Substitutional V on the Ru sublattice at an anti-phase boundary on (110) in AlRu (space group Pm-3m) (fault vector 1/2[1-11], slid laterally off the ideal configuration) was studied in RPBE on r2SCAN geometries (remark: not checked against measurements; the guest's magnetic state differs between sites), where its segregation energy (on the site nearest the fault plane, negative if bound) equals -0.175 eV.

Within binary-encounter-Bethe (BEB) theory on G0W0 levels//ωB97X-D3(BJ), gaseous LaF (name: lanthanum monofluoride) (remark: not checked against measurements; spin-contaminated) is found to have a total electron-impact ionization cross section at 8 eV of 2.15 Å², a total electron-impact ionization cross section at 10 eV of 3.66 Å², a total electron-impact ionization cross section at 12 eV of 4.71 Å², a total electron-impact ionization cross section at 15 eV of 5.82 Å², a total electron-impact ionization cross section at 20 eV of 7.10 Å² and a total electron-impact ionization cross section at 30 eV of 8.19 Å².

Within optB88-vdW//rev-vdW-DF2, the reaction MoH2Cp2* → MoH2(Cp)* + (Cp)* on Mo(110) precovered with 10.3 CO per nm² (periodic surface cell of 1.75 square nanometres) (remark: the same calculation in rev-vdW-DF2 missed its lab check on clean surfaces' barriers; the saddle has no imaginary mode on a rigid slab) is found to have an energy of the transition state less that on the clean surface, both relative to the gas of 2.90 eV.

An O atom (neighbours Zn at 2.05 Å (which has 5 O), In at 2.14 Å (5 O), In at 2.17 Å (6 O), In at 2.17 Å (5 O); 3.39 Å from the defect) at an O vacancy (charge +2; the missing O was bonded to 3 In and 1 Zn; nearest metals Zn at 1.3 Å, In at 2.3 Å, In at 2.4 Å, In at 2.9 Å and Zn at 3.2 Å) in amorphous In-Zn oxide (In:Zn = 5:1) was studied in r2SCAN with a full core hole (remark: such values missed their lab check; a learned potential made the glass; includes a lasting rearrangement of the glass), where its shift of the onset of the O K-edge absorption (relative to the same atom without the defect) equals -0.25 eV and its shift of the centroid of the O K-edge absorption (relative to the same atom without the defect) equals -0.06 eV.

Within rev-vdW-DF2//r2SCAN+rVV10, the reaction O-Si(OEt)3* → O-SiH(OEt)2* + MeCH=O (β-hydride elimination; following O-H* + Si(OEt)4 → O-Si(OEt)3* + EtOH; the grafted Si is bonded to one O of the surface) on α-cristobalite SiO2(101) with single silanols (one OH per surface Si) at 4.9 per nm² (1.63 nm² simulation cell) (remark: not checked against measurements) is found to have a reaction energy (to the separated products) of 2.10 eV, a reaction energy (to the adsorbed products, before desorption) of 1.76 eV and a desorption energy of the gaseous product of 0.34 eV.

Within rev-vdW-DF2//r2SCAN+rVV10, the etch step (*Si)(*SiH)2Si• + XeF2(g) → (*Si)(*SiH)2SiF + XeF(g) (the dangling bond taking F from XeF2) on Si(110), with one H on each top Si atom (1.25 nm² cell) (remark: r2SCAN+rVV10 missed its lab check on barriers; a barrierless path may exist; other bonds change too; semilocal DFT tends to lower or remove radicals' barriers) is found to have a reverse barrier (from the adsorbed products) of 5.39 eV and an overall barrier (largest rise from any state to a later one, desorption included) of 2.77 eV.

Within transition-state theory on r2SCAN+rVV10, one Ru adatom at the A step of Re(0001), the step with a square microfacet (remark: this method missed its lab check on barriers) is found to have a rate per path of hopping along the step's foot (25 °C) of 7.7e-08 s⁻¹, a rate per path of hopping along the step's foot (100 °C) of 0.00078 s⁻¹, a rate per path of hopping along the step's foot (250 °C) of 29 s⁻¹ and a rate per path of hopping along the step's foot (400 °C) of 9800 s⁻¹.

Within r2SCAN, Co on Hf's site in HfSiO4 (space group I41/amd) (in its lowest form at each charge) (remark: the supercell may bias an open shell's anisotropy; not checked against measurements) is found to have a lowest principal value of the elastic dipole (positive if it expands the crystal) (charge -1, Fermi level at the valence band top) of -8.2 eV, a middle principal value of the elastic dipole (positive if it expands the crystal) (charge -1, Fermi level at the valence band top) of -4.1 eV and a highest principal value of the elastic dipole (positive if it expands the crystal) (charge -1, Fermi level at the valence band top) of 2.3 eV.